## B2 K1 O6 Ta1 in R-3, No. 148
DFT (r2SCAN) results
remark: doubtful
harmonic mean of the directional hole effective masses: 3.853 m₀

## Rh<sub>3</sub>PtGa<sub>2</sub> intermetallic in P-3m1, No. 164
PET-OMat-S (machine-learned potential) results
formation enthalpy: -0.4 eV atom⁻¹

## ZrRhPdAu intermetallic in Pmmm, No. 47, +1.6% [010] uniaxial strain
DFT (r2SCAN) results
maximum distance from Zr to its first-shell neighbors: 2.934 Å
mean lateral strain ε<sub>lat</sub>: -0.532 %

## Hf3TiP4 in P3m1, at 7.5 GPa
DFT-PBEsol results
average DOS within approximately ±0.2 eV of the Fermi level: 0.253 states/eV per atom